Calculated properties

tetragonal Li2NaPSe4 [I-42m, #121] was studied in r²SCAN, where its electron effective mass m_n* (density of states) equals 0.57 m_0, its effective density of states for electrons at T = 300 K equals 1.1e+19 cm^-3, its E_CB2 − E_CB1 equals 1.86 eV, its m_h* equals 1.8 m_0, its effective hole mass for density of states calculations equals 1.7 m_0 and its effective density of states at the valence band edge at 300 K equals 5.6e+19 cm^-3. Within r2SCAN+rVV10, monoclinic Na2CuBr4 (sodium copper bromide) [C2/m, #12] is found to have an electron effective mass m_n* (density of states) of 6.4 m_0, an effective density of states for electrons at T = 300 K of 4.1e+20 cm^-3, an energy of the next same-spin conduction band above the lowest conduction band of 3.78 eV, a m_h* of 4.2 m_0, an effective hole mass for density of states calculations of 3.5 m_0 and an effective density of states at the valence band edge at 300 K of 1.6e+20 cm^-3. Within r2SCAN+U+rVV10, monoclinic KCoIrCl6 (potassium cobalt iridium chloride) [C2, #5] is found to have an electron effective mass m_n* (density of states) of 23 m_0, an effective density of states for electrons at T = 300 K of 2.7e+21 cm^-3, an energy of the next same-spin conduction band above the lowest conduction band of 0.25 eV, a spin splitting between the conduction band edges of 0.27 eV, a m_h* of 5.5 m_0 and an effective hole mass for density of states calculations of 5.0 m_0. Within r2SCAN+rVV10, tetragonal Cs4PuO5 (cesium plutonium oxide) [I4, #79] is found to have an electron effective mass m_n* (density of states) of 20 m_0, an effective density of states for electrons at T = 300 K of 2.2e+21 cm^-3, an energy of the next same-spin conduction band above the lowest conduction band of 0.10 eV, an effective hole mass for density of states calculations of 22 m_0, an effective density of states at the valence band edge at 300 K of 2.5e+21 cm^-3 and an E(VB) − E(VB−1) in the spin channel of the valence-band maximum of 0.78 eV. monoclinic Ca2CoNb2O8 (calcium cobalt niobium oxide) [C2/c, #15] was studied in r2SCAN+U, where its electron effective mass m_n* (density of states) equals 6.2 m_0, its effective density of states for electrons at T = 300 K equals 3.9e+20 cm^-3, its energy of the next same-spin conduction band above the lowest conduction band equals 0.00 eV, its spin splitting between the conduction band edges equals 0.24 eV, its m_h* equals 6.5 m_0 and its effective hole mass for density of states calculations equals 4.3 m_0. tellurium-I was studied in r2SCAN+rVV10, where its electron effective mass m_n* (density of states) equals 0.12 m_0, its effective density of states for electrons at T = 300 K equals 1e+18 cm^-3, its E_CB2 − E_CB1 equals 1.10 eV, its m_h* equals 0.19 m_0, its effective hole mass for density of states calculations equals 0.86 m_0 and its effective density of states at the valence band edge at 300 K equals 2e+19 cm^-3. When Te (P3121) is measured, the hole mass is 0.19 m_e. monoclinic TlMnCr2O8 (thallium manganese chromium oxide) [C2/m, #12] was studied in r2SCAN+U, where its electron effective mass m_n* (density of states) equals 7.7 m_0, its effective density of states for electrons at T = 300 K equals 5.4e+20 cm^-3, its energy of the next same-spin conduction band above the lowest conduction band equals 0.62 eV, its m_h* equals 11 m_0, its effective hole mass for density of states calculations equals 8.0 m_0 and its effective density of states at the valence band edge at 300 K equals 5.7e+20 cm^-3. Within r2SCAN+rVV10, orthorhombic Fr2ZrS3 (francium zirconium sulfide) [Cmcm, #63] is found to have an electron effective mass m_n* (density of states) of 2.0 m_0, an effective density of states for electrons at T = 300 K of 7.3e+19 cm^-3, an E_CB2 − E_CB1 of 0.82 eV, a m_h* of 0.82 m_0, an effective hole mass for density of states calculations of 2.2 m_0 and an effective density of states at the valence band edge at 300 K of 8.2e+19 cm^-3.